DFT results

a rearranged form of bare C54-TiSi2(001), after adsorbing 3.8 N per nm², 1.57 nm² cell by r2SCAN+rVV10 (remark: a rebuilt layer, which a real surface needn't reach; from a provisional projection) -> ⟨ICOHP⟩_N–Si for added N bonded to 2 Si and 2 Ti -7.55 eV, mean ICOBI(N–Si) bond order, added N bonded to 2 Si and 2 Ti 0.77, mean ICOHP of the N–Ti bonds of added N with 2 Si and 2 Ti neighbors -2.74 eV, ICOBI N–Ti bond order averaged over added N with 2 Si and 2 Ti neighbors 0.45